Computed values

Crystal, Symmetry, Theory, Remark, Reflectance R at λ = 589 nm [%], Index of refraction n for 589 nm light, Optical constant k at λ = 589 nm
AlRuO3, Pm-3m, DFT (r2SCAN), doubtful, 62.98, 1.278, 2.936